crystal & system & functional & piezoelectric tensor component e33 at fixed internal coordinates [C/m2] & internal-relaxation part of the piezoelectric stress coefficient e33 [C/m2] & clamped-ion C33 [GPa] \\
\hline
polar orthorhombic (Pca21) HfO2 & (101) film at -3% biaxial strain, single domain, axis 1 the long one and 3 along the polarization as counted from fluorite & r2SCAN+rVV10 & 0.63 & -2.50 & 478 \\